* OH-terminated α-cristobalite SiO<sub>2</sub>(101) with 4.9 single Si-OH groups per nm², band of the antisymmetric Si-N stretch of N bonded to two C and Si (mixed with the symmetric N-C stretch of CH3 bonded to N; one mode per cell) at the reacting site after the step O-SiMe3* + SiH(NMe2)3 → O-SiH(NMe2)2* + SiMe3(NMe2) (earlier: SiMe3(NMe2) binds at O-H and loses NMe2 as HNMe2), 1.6 nm² per periodic cell: rev-vdW-DF2 (remark: the product may have lower forms) average length of the stretching bonds 1.732 angstrom
* hydroxyl-terminated monoclinic HfO<sub>2</sub>(-111) with 2.3 terminal and 2.3 bridged OH per nm², band of the O-H stretch of OH bonded to Hf (one mode per cell) at the reacting site before the step O-H* + ZrCl4 → O-ZrCl3* + HCl, 1.3 nm² per periodic cell: DFT-PBEsol average length of the stretching bonds 0.972 angstrom
* bare InP(110), band of the Mo-P stretch of P bonded to three In and Mo (mixed with the motion of the slab's own bonds; one mode per cell) at the reacting site after the step MoO2Cl2 → MoO2Cl* + Cl*, 1.5 nm² cell: rev-vdW-DF2 (remark: the product may have lower forms) average length of the stretching bonds 2.354 angstrom
* β-Si3N4(0001) with 6.0 NH2 and 6.0 NH per nm², band of the antisymmetric C-H stretch of CH2 bonded to two C (one mode per cell) at the reacting site after the step N-H* + Ru(EtCp)(dmpd) → N-Ru(EtCp)* + Hdmpd (dmpd = 2,4-dimethylpentadienyl), 1.5 nm² cell: r²SCAN+rVV10 (remark: the product may have lower forms) average length of the stretching bonds 1.097 angstrom, bond-parallel Cartesian force constant k<sub>∥</sub> between the two bonded atoms 28.5 eV/Å²